Computed values

r2SCAN gives the (110) face of Ag5 La4 Sr1 (P4/mmm) (5.3 Å slab) (remark: doubtful: the cells may differ in a second way, such as a distortion that only some of them made, so their differences needn't come from the stated change) a vacuum work function of 2.76 eV.
N12-SX predicts that SrLa2RuO6 (R-3) has a calculated largest eigenvalue gap in the neighborhood of the Fermi level of 1.975 eV, a calculated energy separation between the highest filled and lowest empty states of 1.975 eV and a max. atomic spin moment m$_s$ of 1.587 μB.
rVV10 predicts that a 2D form of In2 S1 Te1 (R3m) (3L) (remark: doubtful) has an ionization potential of 5.94 eV.
HSE06 gives a neutral P monovacancy (V$_{\mathrm{P}}$) (site 3 of 4) in Al1 Ga5 P6 (Pmm2) (periodic cell with 24 atoms) (remark: doubtful) a calculated largest eigenvalue gap in the neighborhood of the Fermi level of 0.928 eV, a net spin magnetization integrated over the cell of 0.500 μB and a max. atomic spin moment m$_s$ of 0.071 μB.